When C11H9Cl2NO5 in P-1 is calculated with r²SCAN+rVV10, the C 2p orbital occupancy per atom is 2.5, the carbon 2p band centre (filled states only, valence band top at zero) is -5.71 eV, the H 1s orbital occupancy per atom is 0.5, the hydrogen 1s band centre (filled states only, valence band top at zero) is -6.98 eV, the O 2p orbital occupancy per atom is 4.7 and the oxygen 2p band centre (filled states only, valence band top at zero) is -4.15 eV.
When CrCo$_{2}$Pt$_{3}$ in Cmmm is calculated with r2SCAN, the Cr 3d orbital occupancy per atom is 4.9, the occupied Cr 3d band centre relative to E$_{F}$ is -2.05 eV, the Co 3d orbital occupancy per atom is 7.6, the occupied Co 3d band centre relative to E$_{F}$ is -2.69 eV, the Pt 5d orbital occupancy per atom is 9.0 and the occupied Pt 5d band centre relative to E$_{F}$ is -3.79 eV.
We ran r2SCAN on La8CoRh5 in I-4 and found that its Rh 4d orbital occupancy per atom is 8.4 and its occupied Rh 4d band centre relative to E$_{F}$ is -2.33 eV.
We ran r2SCAN on Y$_{2}$VGa$_{6}$ in P$\bar{3}$m1 and found that its Y 4d orbital occupancy per atom is 2.2, its occupied Y 4d band centre relative to E$_{F}$ is -2.57 eV, its V 3d orbital occupancy per atom is 3.9, its occupied V 3d band centre relative to E$_{F}$ is -1.43 eV, its Ga 4s orbital occupancy per atom is 1.1 and its occupied Ga 4s band centre relative to E$_{F}$ is -6.61 eV.
When SrNiBi$_{3}$ in Pmn2$_{1}$ is calculated with r²SCAN+rVV10, the Ni 3d orbital occupancy per atom is 9.0, the occupied Ni 3d band centre relative to E$_{F}$ is -1.96 eV, the Bi 6s orbital occupancy per atom is 1.9, the occupied Bi 6s band centre relative to E$_{F}$ is -11.11 eV, the Bi 6p orbital occupancy per atom is 3.6 and the occupied Bi 6p band centre relative to E$_{F}$ is -2.87 eV.
We ran r2SCAN on BaNiRuP2 in I-4m2 and found that its Ba 5p orbital occupancy per atom is 6.0, its occupied Ba 5p band centre relative to E$_{F}$ is -14.12 eV, its Ni 3d orbital occupancy per atom is 8.8, its occupied Ni 3d band centre relative to E$_{F}$ is -2.73 eV, its Ru 4d orbital occupancy per atom is 7.5 and its occupied Ru 4d band centre relative to E$_{F}$ is -3.47 eV.
When HoNiSn in P-62m is calculated with r2SCAN, the Sn 5p orbital occupancy per atom is 3.0 and the occupied Sn 5p band centre relative to E$_{F}$ is -2.98 eV.
When K$_{3}$Tl$_{4}$InI$_{8}$ in R$\bar{3}$m is calculated with r²SCAN+rVV10, the K 3p orbital occupancy per atom is 6.0, the potassium 3p band centre (filled states only, valence band top at zero) is -13.82 eV, the Tl 6s orbital occupancy per atom is 2.0, the thallium 6s band centre (filled states only, valence band top at zero) is -4.71 eV, the Tl 6p orbital occupancy per atom is 0.9 and the In 5s orbital occupancy per atom is 1.9.
When BaMnZnP in P4/nmm is calculated with r²SCAN+rVV10, the Ba 5p orbital occupancy per atom is 6.0, the occupied Ba 5p band centre relative to E$_{F}$ is -14.29 eV, the Mn 3d orbital occupancy per atom is 5.6, the occupied Mn 3d band centre relative to E$_{F}$ is -3.59 eV, the Zn 3d orbital occupancy per atom is 10 and the occupied Zn 3d band centre relative to E$_{F}$ is -7.26 eV.
We ran r2SCAN on AgMnS$_{2}$ in C2/m and found that its Ag 4d orbital occupancy per atom is 9.8, its occupied Ag 4d band centre relative to E$_{F}$ is -4.23 eV, its Mn 3d orbital occupancy per atom is 5.2, its occupied Mn 3d band centre relative to E$_{F}$ is -3.57 eV, its S 3p orbital occupancy per atom is 4.8 and its occupied S 3p band centre relative to E$_{F}$ is -3.69 eV.
When LaCeCu2O2Se2 in P4mm is calculated with r2SCAN, the La 5d orbital occupancy per atom is 1.3, the lanthanum 5d band centre (filled states only, valence band top at zero) is -5.05 eV, the La 4f orbital occupancy per atom is 0.2, the lanthanum 4f band centre (filled states only, valence band top at zero) is -4.05 eV, the Ce 5d orbital occupancy per atom is 1.3 and the cerium 5d band centre (filled states only, valence band top at zero) is -5.05 eV.
We ran r2SCAN on HfCo$_{4}$B in P6/mmm and found that its Hf 5d orbital occupancy per atom is 3.0, its occupied Hf 5d band centre relative to E$_{F}$ is -2.97 eV, its Co 3d orbital occupancy per atom is 7.8, its occupied Co 3d band centre relative to E$_{F}$ is -2.64 eV, its B 2p orbital occupancy per atom is 2.7 and its occupied B 2p band centre relative to E$_{F}$ is -4.66 eV.